First-principles data

pair of neutral Li and Au atoms in vacuum, classical trajectories on the repulsive branch of the lowest potential curve found, at the stated c.m. energy by scalar-relativistic CCSD(T) (remark: not checked against measurements) → momentum-transfer cross section (at 100 eV) 2.20 Å², momentum-transfer cross section (at 300 eV) 1.19 Å², momentum-transfer cross section (at 1000 eV) 0.542 Å², momentum-transfer cross section (at 3000 eV) 0.230 Å²
pair of neutral Ge and Zr atoms in vacuum, classical trajectories on the repulsive branch of the lowest potential curve found, at the stated c.m. energy by scalar-relativistic ωB97M-V (remark: not checked against measurements) → momentum-transfer cross section (at 100 eV) 4.40 Å², momentum-transfer cross section (at 300 eV) 2.69 Å², momentum-transfer cross section (at 1000 eV) 1.45 Å², momentum-transfer cross section (at 3000 eV) 0.775 Å²
isolated Zr⁰–Zr⁰ atom pair, classical trajectories on the repulsive branch of the lowest potential curve found, at the stated c.m. energy by scalar-relativistic LDA (remark: not checked against measurements) → momentum-transfer cross section (at 100 eV) 4.67 Å², momentum-transfer cross section (at 300 eV) 3.04 Å², momentum-transfer cross section (at 1000 eV) 1.67 Å², momentum-transfer cross section (at 3000 eV) 0.866 Å²
pair of neutral B and Fe atoms in vacuum, classical trajectories on the repulsive branch of the lowest potential curve found, at the stated c.m. energy by scalar-relativistic CCSD(T) (remark: not checked against measurements) → momentum-transfer cross section (at 100 eV) 1.73 Å², momentum-transfer cross section (at 300 eV) 0.983 Å², momentum-transfer cross section (at 1000 eV) 0.431 Å², momentum-transfer cross section (at 3000 eV) 0.174 Å²
pair of neutral Na and Lu atoms in vacuum, classical trajectories on the repulsive branch of the lowest potential curve found, at the stated c.m. energy by scalar-relativistic MP2 (remark: not checked against measurements) → momentum-transfer cross section (at 100 eV) 3.55 Å², momentum-transfer cross section (at 300 eV) 2.04 Å², momentum-transfer cross section (at 1000 eV) 1.06 Å², momentum-transfer cross section (at 3000 eV) 0.529 Å²
pair of neutral Ne and Se atoms in vacuum, classical trajectories on the repulsive branch of the lowest potential curve found, at the stated c.m. energy by scalar-relativistic CCSD(T) (remark: not checked against measurements) → momentum-transfer cross section (at 100 eV) 2.75 Å², momentum-transfer cross section (at 300 eV) 1.67 Å², momentum-transfer cross section (at 1000 eV) 0.808 Å², momentum-transfer cross section (at 3000 eV) 0.365 Å²
pair of neutral Mg and Re atoms in vacuum, classical trajectories on the repulsive branch of the lowest potential curve found, at the stated c.m. energy by scalar-relativistic LDA (remark: not checked against measurements) → momentum-transfer cross section (at 100 eV) 3.77 Å², momentum-transfer cross section (at 300 eV) 2.26 Å², momentum-transfer cross section (at 1000 eV) 1.16 Å², momentum-transfer cross section (at 3000 eV) 0.584 Å²
pair of neutral H and Lu atoms in vacuum, classical trajectories on the repulsive branch of the lowest potential curve found, at the stated c.m. energy by scalar-relativistic PBE0 (remark: not checked against measurements) → momentum-transfer cross section (at 100 eV) 1.16 Å², momentum-transfer cross section (at 300 eV) 0.563 Å², momentum-transfer cross section (at 1000 eV) 0.220 Å², momentum-transfer cross section (at 3000 eV) 0.0815 Å²
an isolated pair of neutral K and Pt atoms, lowest electronic state found, classical scattering by the repulsive part of the potential, by centre-of-mass energy by scalar-relativistic CCSD(T) (remark: not checked against measurements) → momentum-transfer cross section (at 100 eV) 4.24 Å², momentum-transfer cross section (at 300 eV) 2.69 Å², momentum-transfer cross section (at 1000 eV) 1.50 Å², momentum-transfer cross section (at 3000 eV) 0.783 Å²
pair of neutral Na and Rb atoms in vacuum, classical trajectories on the repulsive branch of the lowest potential curve found, at the stated c.m. energy by scalar-relativistic Hartree-Fock (remark: not checked against measurements) → momentum-transfer cross section (at 100 eV) 3.48 Å², momentum-transfer cross section (at 300 eV) 1.89 Å², momentum-transfer cross section (at 1000 eV) 0.928 Å², momentum-transfer cross section (at 3000 eV) 0.417 Å²
pair of neutral Sr and Hg atoms in vacuum, classical trajectories on the repulsive branch of the lowest potential curve found, at the stated c.m. energy by scalar-relativistic LDA (remark: not checked against measurements) → momentum-transfer cross section (at 100 eV) 5.38 Å², momentum-transfer cross section (at 300 eV) 3.44 Å², momentum-transfer cross section (at 1000 eV) 1.98 Å², momentum-transfer cross section (at 3000 eV) 1.09 Å²
pair of neutral Se and Pd atoms in vacuum, classical trajectories on the repulsive branch of the lowest potential curve found, at the stated c.m. energy by scalar-relativistic r2SCAN (remark: not checked against measurements) → momentum-transfer cross section (at 100 eV) 4.43 Å², momentum-transfer cross section (at 300 eV) 2.92 Å², momentum-transfer cross section (at 1000 eV) 1.61 Å², momentum-transfer cross section (at 3000 eV) 0.846 Å²